* reaction Ir(acac)(CO)2(g) + 3 O3(g) → Ir(s) + 7 CO(g) + 7/2 H2(g) + 3 O2(g), acac: acetylacetonate: ωB97M(2) with measured sublimation enthalpies (remark: the same calculation in ωB97M-V missed its lab check) reaction enthalpy ΔH at T = 298 K -5.87 eV
* reaction Rh(MeCp)(chd)(g) + 9/4 (CH3)3CNH2(g) → Rh(s) + 75/8 C2H4(g) + 9/4 HCN(g), chd: 1,3-cyclohexadiene: ωB97M-V with measured sublimation enthalpies (remark: this method missed its lab check) reaction enthalpy ΔH at T = 298 K 8.85 eV
* reaction RuOF4(g) + 1/2 CH3CH(CH3)OH(g) → Ru(s) + 3/2 CF2O(g) + 3/2 H2(g) + HF(g): ωB97M(2) with measured sublimation enthalpies (remark: the same calculation in ωB97M-V missed its lab check) reaction enthalpy ΔH at T = 298 K -2.75 eV
* MoOCl<sub>3</sub>(g) + 3/2 H<sub>2</sub>O(g) → Mo(s) + 5/4 O<sub>2</sub>(g) + 3 HCl(g): CCSD(T) with measured sublimation enthalpies reaction enthalpy ΔH at T = 298 K 5.65 eV